First-principles data

monoclinic Cs5F4I (space group C2/m) | HSE06 | lowest optical phonon at the zone centre (negative if imaginary) 25.79 cm⁻¹
chalcopyrite silver indium sulfide (space group I-42d) | CHGNet 0.3.0 (machine-learned potential) | lowest optical phonon at the zone centre (negative if imaginary) 25.57 cm⁻¹
rhombohedral Mo2SSe2Te (space group R3m), (0001) biaxial strain, ε = +1.2% | rVV10 | lowest optical phonon at the zone centre (negative if imaginary) 26.50 cm⁻¹
InAl3As2Sb2 (space group R3m) | LDA | lowest optical phonon at the zone centre (negative if imaginary) 40.36 cm⁻¹
PtRh2Cd (space group Cmmm), on the lattice of PtRh2Zn | PET-MAD-S 1.6 (machine-learned potential) | lowest optical phonon at the zone centre (negative if imaginary) 92.05 cm⁻¹
trigonal ZrSiNbN3 (space group P3m1) | PBEsol | lowest optical phonon at the zone centre (negative if imaginary) 155.3 cm⁻¹
monoclinic HfSn2PtS8 (space group C2/m), (100) biaxial strain, ε = -3% | r2SCAN | lowest optical phonon at the zone centre (negative if imaginary) -45.55 cm⁻¹
trigonal RbAgTiF6 (space group P312) | PBEsol | lowest optical phonon at the zone centre (negative if imaginary) 17.27 cm⁻¹ | mean electronic relative permittivity 2.300 | long-wavelength refractive index (mean over directions) 1.517
tetragonal Sc3AlN4 (space group I4/mmm) | r2SCAN | lowest optical phonon at the zone centre (negative if imaginary) -75.76 cm⁻¹
CsCl-type LiPd (space group Pm-3m), +1% biaxial strain in the (111) plane | PBEsol | lowest optical phonon at the zone centre (negative if imaginary) 380.0 cm⁻¹
trigonal Ni2AuSn2 (space group P3m1) | HSE06 | lowest optical phonon at the zone centre (negative if imaginary) 66.52 cm⁻¹
monoclinic Li6YLuAs4 (space group C2/m) | PET-OMAD-S (machine-learned potential) | lowest optical phonon at the zone centre (negative if imaginary) 81.88 cm⁻¹